First-principles data

Formula  Case  Method  Remark  E_B(In 3d5/2) − E_B(substrate In 3d5/2) [eV]
(111)-oriented bixbyite In₂O₃ with a bare surface  surface In atom (bonded to 6 O; 1.0 Å below the adsorbate-free surface's top heavy atom) beside reacted WF6 (split into F5W (on In and O) and F (on In)), adsorbate coverage of 0.56 per nm²  PBEsol ΔSCF on r²SCAN+rVV10 geometries  its lab check passed, but had no case like this; other products may be lower  0.08